Calculated properties

At the LAK on r2SCAN geometries level, an O atom (bonded to 2 In and 1 Ga; to 2 In and 2 Ga without the defect; 3.73 Å from the defect) at an O vacancy holding two H (charge +2; as one H on metal and a hydroxyl; the missing O was bonded to 2 In, 1 Ga and 1 Zn; nearest metals In at 2.0 Å, Zn at 2.1 Å, Ga at 2.3 Å, In at 2.8 Å and Zn at 3.2 Å) in amorphous InGaZnO4 (remark: such values missed their lab check; a learned potential made the glass) shows a quadrupole coupling C_Q of ¹⁷O of 2.87 MHz.